r²SCAN+rVV10//rev-vdW-DF2 gives the elementary step MoO2Br2* → MoOBr2* + O* on tetragonal MoSi2(112) (Si termination) with N(CH3)2 pre-adsorbed at 4.0 per nm² (cell cross-section 1.24 nm^2) (remark: the same calculation in rev-vdW-DF2 missed its lab check on clean surfaces' barriers; the surface itself rearranges; any barrier to entering the layer is left out) an energy of the transition state relative to the gas-phase reactant of -2.89 eV.
rev-vdW-DF2 predicts that the reaction Rh(cod)(Cp)* → Rh(cyclo[CH2CH2CHCHCH2CHCHCH])(Cp)* + H* on Rh(211) precovered with 11.2 H per nm² (1.78 nm² cell, cod: 1,5-cyclooctadiene) (remark: this method missed its lab check on clean surfaces' barriers; the barrier may be too high, as the path starts above the reactants' lowest state) has an energy of the transition state relative to the gas-phase reactant of -1.74 eV and an energy of the transition state less that on the clean surface, both relative to the gas of 0.99 eV.
RPBE//rev-vdW-DF2 gives the reaction Ti(CH3)Cl3* → Ti(CH3)Cl2* + Cl* on Si-terminated C54-TiSi2(111) precovered with 17.6 H per nm² (1.36 nm² cell) (remark: the layer has a lower arrangement that the search missed; the barrier may be far too high, as the path may not begin at the reactant's lowest pose; the saddle has no imaginary mode on a rigid slab; the surface itself rearranges; the search may have missed a lower arrangement of the layer; may include a further rebuilding of the surface) an energy of the transition state relative to the gas-phase reactant of 1.48 eV and an energy of the transition state less that on the clean surface, both relative to the gas of 0.50 eV.
RPBE//rev-vdW-DF2 gives the reaction SiH3Cl* → SiH2Cl* + H* on Si-terminated PtSi(011) (axes b < a < c) precovered with 3.8 CH3 per nm² (cell cross-section 1.58 nm^2) (remark: any barrier to entering the layer is left out) an energy of the transition state relative to the gas-phase reactant of 0.39 eV.
r²SCAN+rVV10//rev-vdW-DF2 predicts that CH3CH2OH* → CH3CH2O* + H* on Cp-precovered Ir(111) (1.9 Cp/nm²) (cell cross-section 1.61 nm^2) (remark: the same calculation in rev-vdW-DF2 missed its lab check on clean surfaces' barriers; the layer has a lower arrangement that the search missed; any barrier to entering the layer is left out) has an energy of the transition state relative to the gas-phase reactant of -0.17 eV.
RPBE//rev-vdW-DF2 gives dissociation of adsorbed HCl into adsorbed Cl and H on Si-terminated NbSi2(10-12) precovered with 9.1 Cl per nm² (cell cross-section 1.53 nm^2) (remark: the layer has a lower arrangement that the search missed; the surface itself rearranges; counts from the reactant's rearranged layer; the search may have missed a lower arrangement of the layer; may include a further rebuilding of the surface) an energy of the transition state relative to the gas-phase reactant of 1.46 eV.
RPBE//rev-vdW-DF2 predicts that the reaction NiCp(NO)* → Ni(NO)* + (Cp)* on Ni-terminated δ-Ni2Si(100) (axes b < a < c) precovered with 5.7 CH3 per nm² (cell cross-section 1.05 nm^2) (remark: the layer rearranges into a higher form than its reference, and a lower one may exist) has an energy of the transition state relative to the gas-phase reactant of 1.93 eV.
rev-vdW-DF2 predicts that *Co(CH2CHCH2)(CO)3 → *Co(CO)3 + *CH2CHCH2 on CoSi(100) (Co/Si-terminated, Si precoverage 14.1 nm⁻²) (cell cross-section 1.56 nm^2) (remark: this method missed its lab check on clean surfaces' barriers; the barrier may be far too high, as the path may not begin at the reactant's lowest pose; the surface itself rearranges; DFT didn't follow the whole path) has an energy of the transition state relative to the gas-phase reactant of 0.26 eV.
rev-vdW-DF2 predicts that the reaction Si3H8* → SiH3SiH2SiH2* + H* on Si-terminated MnP-type RhSi(011) (axes b < a < c) precovered with 10.1 F per nm² (1.58 nm² cell) (remark: this method missed its lab check on clean surfaces' barriers; the layer has a lower arrangement that the search missed; the surface itself rearranges; counts from the reactant's rearranged layer; may include a further rebuilding of the surface; a lower path, on which other bonds change too, may exist; the barrier may be too low, as DFT didn't follow the whole path; any barrier to entering the layer is left out; DFT didn't follow the whole path) has an energy of the transition state relative to the gas-phase reactant of -0.80 eV.
rev-vdW-DF2 gives the reaction CH3CH2I* → CH2CH2I* + H* on Ru(0001) precovered with 2.0 CH2CHCHCH2 per nm² (1.02 nm² cell) (remark: this method missed its lab check on clean surfaces' barriers; any barrier to entering the layer is left out; the saddle is mainly another motion than the bond's breaking; further bonds break past the saddle; the top lies below the separated reactants or products) an energy of the transition state relative to the gas-phase reactant of -1.07 eV.
optB88-vdW//rev-vdW-DF2 gives the reaction SiH3N(CH3)2* → N(CH3)2* + SiH3* on Ru/Si-terminated CsCl-type RuSi(110) precovered with 12.3 F per nm² (cell cross-section 0.97 nm^2) (remark: the same calculation in rev-vdW-DF2 missed its lab check on clean surfaces' barriers; the layer has a lower arrangement that the search missed; the surface itself rearranges; counts from the reactant's rearranged layer; the top may be too high, as its layer is in a higher form than the reactant's; may include a further rebuilding of the surface; only an estimate, as no saddle converged) an energy of the transition state relative to the gas-phase reactant of 4.73 eV and an energy of the transition state less that on the clean surface, both relative to the gas of 5.66 eV.
r²SCAN+rVV10//rev-vdW-DF2 gives the reaction Al(C2H5)3* → Al(C2H5)2* + C2H5* on Al-terminated Al3Ta(110) precovered with 7.2 CH3 per nm² (1.4 nm² cell) (remark: the same calculation in rev-vdW-DF2 missed its lab check on clean surfaces' barriers; the layer has a lower arrangement that the search missed; only an estimate, as no saddle converged) an energy of the transition state relative to the gas-phase reactant of 0.86 eV.